* RuPSe [P2₁/c], Hᵢ, growth conditions most conducive to defect formation: r2SCAN with HSE06 band edges (remark: further charges may be stable) formation energy with the Fermi level at midgap 1.48 eV
* KAgHfTe₂Se [P2₁/m], Al_Hf, growth conditions most conducive to defect formation: r2SCAN+rVV10 with HSE06 band edges formation energy with the Fermi level at midgap 0.55 eV
* chalcopyrite InGaP₂, Pᵢ, growth conditions most conducive to defect formation: r2SCAN with HSE06 band edges formation energy with the Fermi level at midgap 3.21 eV
* Na₂AuSb [Cmcm], Ba_Au, growth conditions most conducive to defect formation: r2SCAN+rVV10 with HSE06 band edges (remark: further charges may be stable) formation energy with the Fermi level at midgap 2.11 eV